Computed values

Within WC, CaSnSb2O8 (Cmmm, no. 65) is found to have a calculated E_gap of 0.9 eV.

Within PBEsol, MgHgS2 (P3m1) (+2.25% uniaxial strain along [1-100], other dimensions held) is found to have a calculated E_gap of 0.5 eV.

Co2GeS4 (I-42m) was studied in PBEsol+SOC, where its magnetic moment per atom equals 0.0 μB per atom.

Pb4SSeTe2 (R3m, no. 160) was studied in PBEsol, where its ΘD (elastic) equals 198.5 K.

BeInAlSeS3 (P1, no. 1) was studied in PBEsol, where its G_Hill equals 27.59 GPa, its E_Hill equals 69.81 GPa, its maximum zone-centre vibrational frequency of the computational cell equals 538.8 cm-1, its enthalpy of mixing ΔH_mix from the I-4 end members BeInAlSe4 and BeInAlS4 equals 3.206 meV per atom, its polycrystalline Poisson's ratio ν (Hill average) equals 0.265 and its polycrystalline P-wave velocity equals 4.873 km s⁻¹.

Within GW (G0W0@r2SCAN), Pb5Sn2S5Se2 (R3m, no. 160) is found to have a calculated E_gap of 0.3 eV.

Within PET-MAD-S 1.6 (machine-learned potential), GaAl6As5Bi2 (R3m, no. 160) (remark: without LO-TO splitting) is found to have a top zone-centre optical mode of 376 cm-1.

Within rVV10, AuO2F6 (P-1) (at 1 GPa) (remark: without LO-TO splitting) is found to have a top zone-centre optical mode of 1656 cm-1.

Ca4Zn2NiRu3 (Cm, no. 8) was studied in r2SCAN, where its Ni–neighbour distance averaged over the 10 closest atoms equals 2.857 Å and its Ru–neighbour distance averaged over the 10 closest atoms equals 2.863 Å.

Mo2RuNi (Pmmm, no. 47) was studied in MACE-MPA-0 (machine-learned potential), where its G_Hill equals 92.00 GPa, its E_Hill equals 244.9 GPa, its polycrystalline Poisson's ratio ν (Hill average) equals 0.331, its polycrystalline P-wave velocity equals 5.906 km s⁻¹, its transverse acoustic velocity vT in polycrystalline form equals 2.970 km s⁻¹ and its ΘD (elastic) equals 411.5 K.

LaYPd2O5 (Pm, no. 6) was studied in HSE06 (remark: doubtful: it includes the strain energy of another functional's geometry), where its enthalpy of mixing ΔH_mix from the P42/m end members La2Pd2O5 and Y2Pd2O5 equals 9.304 meV per atom.

Within PET-MAD-S 1.6 (machine-learned potential), CsYTeSe (R3m) (remark: without LO-TO splitting) is found to have a top zone-centre optical mode of 192 cm-1.

L12 Cu3Al was studied in PBEsol, where its volume equals 12 Å³/atom.

Within BLYP, ScInS2 (R3m) is found to have an E_f of -1.5 eV per atom.

LaOsSi3 (Fmm2, no. 42) was studied in HSE03, where its calculated E_gap equals 0.0 eV.

ordered Hf0.5Zr0.5Br4 (P2, no. 3) was studied in MACE-MPA-0+D3(BJ) (machine-learned potential), where its G_Hill equals 7.14 GPa, its E_Hill equals 17.70 GPa, its maximum zone-centre vibrational frequency of the computational cell equals 283.6 cm-1, its enthalpy of mixing ΔH_mix from the P2/c end members ZrBr4 and HfBr4 equals -0.626 meV per atom and its polycrystalline Poisson's ratio ν (Hill average) equals 0.240.

Within optPBE-vdW, MnAl (Pm-3m, no. 221) (biaxially strained by -1.6% in the (110) plane) is found to have a magnetic moment per atom of 0.9 μB per atom.

Within PBEsol, MgScGe2 (P4/mmm, no. 123) is found to have a bulk elastic modulus of 76 GPa.

WAlO4 (Cmmm, no. 65) (-1.5% uniaxial deformation along [001]) was studied in r2SCAN, where its longest O–X distance (X = first-shell neighbor) equals 2.000 Å and its avg. transverse strain εT equals 0.402 %.

Within HSE06, TiSi (P4/mmm, no. 123) (cell parameters taken from TiAl) (remark: doubtful) is found to have a density of states within about 0.2 eV of the Fermi energy of 0.384 states/eV per atom.

Within vdW-DF-cx, La2AuAg3 (Pmm2) (at 4 GPa) is found to have a volume of 22 Å³/atom.

PdCuGa2 (Fm-3m, no. 225) was studied in PBEsol, where its volume equals 14 Å³/atom.

RbRhSe2 (R-3m, no. 166) was studied in revTPSS, where its volume equals 24 Å³/atom.

Within PET-OMat-S+D3(BJ) (machine-learned potential), Sn3Pt2S8Se2 (P3m1, no. 156) (-1% uniaxial deformation along [11-20]) is found to have a volume of 21 Å³/atom.

Hf2VTiN4 (Pmm2, no. 25) (cell parameters taken from Hf2ZrTiN4) was studied in r2SCAN, where its magnetic moment per atom equals 0.2 μB per atom.

Within PBEsol, Na2TiF6 (P-62m, no. 189) is found to have a G_Hill of 27.93 GPa, an E_Hill of 72.83 GPa, a C11 of 112.1 GPa, a C12 of 57.60 GPa and a C13 of 27.21 GPa.

Within HSE06, CdZn2SSe2 (Cm, no. 8) is found to have a calculated E_gap of 2.1 eV.

HfNbSn (Fmm2, no. 42) was studied in TM, where its density of states within about 0.4 eV of the Fermi energy equals 0.794 states/eV per atom and its enthalpy of mixing ΔH_mix from the I4/mmm end members Nb2Sn and Hf2Sn equals 9.569 meV per atom.

VAgZn2 (P4/mmm, no. 123) (cell parameters taken from VAgAl2) was studied in PBEsol, where its phonon-limited basal-plane resistivity at 300 K equals 22.68 μΩ cm, its 300 K lattice-scattering resistivity along c equals 29.93 μΩ cm, its electron-phonon coupling constant λ equals 0.454 and its electron MFP at 300 K equals 5.237 nm.

Within HSE03, KNa2TlBrCl3 (Pm) is found to have a volume of 29 Å³/atom.

Within PET-OMat-S (machine-learned potential), InAl3P2Sb2 (R3m) (+0.5% biaxial strain in the (0001) plane) (remark: without LO-TO splitting) is found to have a top zone-centre optical mode of 418 cm-1.

CuNiO2 (C2/m, no. 12) was studied in PBEsol (remark: doubtful: it relaxed to a cell whose proportions differ from the given one's by over 8%), where its density of states within about 0.4 eV of the Fermi energy equals 0.499 states/eV per atom, its DOS spin polarization near EF equals 70.20 % and its maximum spin magnetic moment on a single atom equals 0.771 Bohr magnetons.